First-principles data

Q: What does SOGGA give for orthorhombic W (space group Cccm)?
A: The density of states within about 0.2 eV of the Fermi level is 0.962 states/eV per atom.

Q: What does DFT-r2SCAN give for Ca3Mg (space group Pm-3m)?
A: The density of states within about 0.2 eV of the Fermi level is 1.055 states/eV per atom.

Q: What does WC give for Ti4CuGaC2 (space group P-6m2)?
A: The density of states within about 0.2 eV of the Fermi level is 0.713 states/eV per atom.

Q: What does DFT (LDA) give for hexagonal SrRu3Ga2 (space group P6/mmm)?
A: The density of states within about 0.2 eV of the Fermi level is 1.626 states/eV per atom and the largest spin moment on one atom is 0.001 μB.

Q: What does DFT-PBEsol give for LaAuGa2 (space group R-3m) (-3% biaxial strain in the (0001) plane)?
A: The density of states within about 0.2 eV of the Fermi level is 0.519 states/eV per atom, the mean Fermi velocity is 5.350 10⁵ m/s, the energy relative to the unstrained cell is 21.51 meV/atom and the mean in-plane stress, positive in tension is -5.580 GPa.

Q: What does DFT-PBEsol give for tetragonal Ba2YO4 (space group I4/mmm) (remark: doubtful: two programs disagree under PBEsol)?
A: The density of states within about 0.2 eV of the Fermi level is 1.206 states/eV per atom.

Q: What does TPSS give for tetragonal V2MoAu (space group P4/mmm) (cell parameters taken from Ti2MoAu)?
A: The density of states within about 0.2 eV of the Fermi level is 1.243 states/eV per atom and the mean Fermi velocity is 2.415 10⁵ m/s.

Q: What does DFT-PBEsol give for tetragonal CuPt2Zn (space group I-4m2)?
A: The density of states within about 0.2 eV of the Fermi level is 0.640 states/eV per atom, the mean Fermi velocity is 4.147 10⁵ m/s, the shear modulus (Hill average) is 43.86 GPa, the Young's modulus (Hill average) is 123.0 GPa, the elastic constant C11 is 234.4 GPa and the elastic constant C12 is 195.2 GPa.

Q: What does DFT-HSE06 give for NiRh2Ga3 (space group P4/mmm) (on the lattice of IrRh2Ga3)?
A: The density of states within about 0.2 eV of the Fermi level is 0.365 states/eV per atom.

Task: estimate the MS-B86bl result for tetragonal TiAg2Sb (space group P4/mmm) (cell parameters taken from TiCu2Sb).
Answer: density of states within about 0.2 eV of the Fermi level 0.426 states/eV per atom and mean Fermi velocity 4.728 10⁵ m/s

Task: estimate the optPBE-vdW result for trigonal Hf3Se4Te2 (space group P3m1).
Answer: density of states within about 0.2 eV of the Fermi level 0.194 states/eV per atom

Q: What does rSCAN give for cubic TiRh3 (space group Pm-3m) (+3% uniaxial strain parallel to [001])?
A: The density of states within about 0.2 eV of the Fermi level is 0.903 states/eV per atom, the mean Fermi velocity is 4.136 10⁵ m/s, the energy relative to the unstrained cell is 9.802 meV/atom and the uniaxial stress, positive in tension is 7.590 GPa.

Task: estimate the vdW-DF3-opt2 result for CaCuCN (space group P4/nmm).
Answer: density of states within about 0.2 eV of the Fermi level 0.362 states/eV per atom

Task: estimate the DFT-r2SCAN result for tetragonal Rh2AgIn (space group P4/mmm) (cell parameters taken from Rh2ZnIn).
Answer: density of states within about 0.2 eV of the Fermi level 0.839 states/eV per atom and mean Fermi velocity 3.873 10⁵ m/s

Task: estimate the optB88-vdW result for tetragonal Mg3Y2La (space group P4/mmm) (cell parameters taken from Mg3Y2Sc).
Answer: density of states within about 0.2 eV of the Fermi level 1.019 states/eV per atom

Task: estimate the DFT-r2SCAN result for rhombohedral InGa4AsBi4 (space group R3m).
Answer: density of states within about 0.2 eV of the Fermi level 0.103 states/eV per atom

Q: What does rev-vdW-DF2 give for LaNiAuGa (space group R3m)?
A: The density of states within about 0.2 eV of the Fermi level is 0.656 states/eV per atom and the mean Fermi velocity is 4.399 10⁵ m/s.

Task: estimate the DFT-r2SCAN result for cubic VFeCoGa (space group F-43m) (+1.6% equibiaxial strain in (001), other strain components zero) (remark: doubtful).
Answer: density of states within about 0.2 eV of the Fermi level 0.819 states/eV per atom, mean Fermi velocity 2.080 10⁵ m/s, spin polarisation near the Fermi level -7.28 %, largest spin moment on one atom 1.717 μB, energy relative to the unstrained cell 5.616 meV/atom and mean in-plane stress, positive in tension 3.612 GPa

Q: What does optB88-vdW give for tetragonal Rh2MgIn (space group P4/mmm)?
A: The density of states within about 0.2 eV of the Fermi level is 0.347 states/eV per atom and the mean Fermi velocity is 6.083 10⁵ m/s.

Q: What does r2SCAN+SOC give for trigonal Hf3C2N (space group P-3m1)?
A: The density of states within about 0.2 eV of the Fermi level is 0.148 states/eV per atom.

Task: estimate the DFT-PBEsol result for tetragonal In5N4As (space group I-4m2).
Answer: density of states within about 0.2 eV of the Fermi level 0.154 states/eV per atom, shear modulus (Hill average) 32.56 GPa, Young's modulus (Hill average) 88.94 GPa, elastic constant C11 160.6 GPa, elastic constant C12 79.02 GPa and elastic constant C13 95.90 GPa

Q: What does BLYP give for hexagonal NbTiGe (space group P-62m) (remark: doubtful: the average over energy may be far from the value at the Fermi level itself, and can even change the other way)?
A: The density of states within about 0.2 eV of the Fermi level is 0.809 states/eV per atom.

Task: estimate the DFT-PBEsol result for tetragonal Ti2WIn (space group P4/mmm) (+2% uniaxial strain parallel to [110]).
Answer: density of states within about 0.2 eV of the Fermi level 0.654 states/eV per atom, mean Fermi velocity 3.345 10⁵ m/s, energy relative to the unstrained cell 4.152 meV/atom and uniaxial stress, positive in tension 4.015 GPa

Task: estimate the DFT-HSE06 result for full-Heusler MnCo2Ge (P = 5 GPa).
Answer: density of states within about 0.2 eV of the Fermi level 0.346 states/eV per atom, spin polarisation near the Fermi level -3.25 % and largest spin moment on one atom 3.585 μB
When MnCo2Ge (L21, Fm-3m) at ambient pressure is measured, the ordered moment is 3.6 μB (for Mn).